r2SCAN+rVV10 predicts that orthorhombic Ta2NiSe5 has a total magnetic moment per atom of 0.00 Bohr magnetons per atom.
r2SCANh predicts that Ag23PbCdO4(PO4)7 (P1) has a total magnetic moment per atom of 0.00 Bohr magnetons per atom.
DFT (r2SCAN) gives MgFe2Ir4Be (I41/amd) a total magnetic moment per atom of 1.04 Bohr magnetons per atom.
r2SCAN+rVV10 gives AgBi2Te4 (R-3m) a total magnetic moment per atom of 0.00 Bohr magnetons per atom.
r2SCAN0 predicts that K3Na3(BO3)2 (R-3c) has a total magnetic moment per atom of 0.00 Bohr magnetons per atom.
DFT (r2SCAN) gives FeV2N3 (P-6m2) a total magnetic moment per atom of 0.00 Bohr magnetons per atom.
r2SCAN+rVV10 predicts that ZnGa6SnAs8 (F-43m) has a total magnetic moment per atom of 0.00 Bohr magnetons per atom.
PBE0 predicts that MgTiTeO6 (P312) has a total magnetic moment per atom of 0.00 Bohr magnetons per atom.
DFT (r2SCAN) gives Ba7Pt5 (C2/m) a total magnetic moment per atom of 0.00 Bohr magnetons per atom.
DFT (r2SCAN) gives CsRh8Al6Te2 (P4/mmm) a total magnetic moment per atom of 0.00 Bohr magnetons per atom.
DFT (r2SCAN) predicts that Ti2V2Mo6ZnGe3C8 (Cm) has a total magnetic moment per atom of 0.00 Bohr magnetons per atom.
r2SCAN+U+rVV10 gives Co2TcO4(OH)3 (R-3) (remark: the magnetic order is undecided) a total magnetic moment per atom of 0.23 Bohr magnetons per atom.
hybrid DFT (HSE06) gives LiMg14InSeS15 (P4mm) a total magnetic moment per atom of 0.00 Bohr magnetons per atom.
r2SCAN+U predicts that LaFe4Au3O12 (Im-3) has a total magnetic moment per atom of 0.00 Bohr magnetons per atom.
DFT (r2SCAN) gives LaAl4C3N (P-1) a total magnetic moment per atom of 0.00 Bohr magnetons per atom.
DFT (r2SCAN) predicts that TlLa2SbO6 (P21/c) has a total magnetic moment per atom of 0.00 Bohr magnetons per atom.
r2SCAN+U predicts that Fe2Mo3O12 (R-3c) has a total magnetic moment per atom of 0.00 Bohr magnetons per atom.
DFT (r2SCAN) gives Cu2Al (I4/mmm) a total magnetic moment per atom of 0.00 Bohr magnetons per atom.
DFT (r2SCAN) gives Sb2O3 (P21/c) a total magnetic moment per atom of 0.00 Bohr magnetons per atom.
r2SCAN+rVV10 gives Hg2Cd5Zn2Te3Se6 (P1) a total magnetic moment per atom of 0.00 Bohr magnetons per atom.
r2SCAN+rVV10 predicts that BaFe2Se3 (Pm) has a total magnetic moment per atom of 0.00 Bohr magnetons per atom.
DFT (r2SCAN) gives Sc6Rh8Pb3 (P3m1) a total magnetic moment per atom of 0.00 Bohr magnetons per atom.
HSE06+D3 gives AgCd2AlTe4 (I-4) a total magnetic moment per atom of 0.00 Bohr magnetons per atom.
DFT (r2SCAN) gives La3GdW6O24 (P1) (remark: the magnetic order is undecided) a total magnetic moment per atom of 0.21 Bohr magnetons per atom.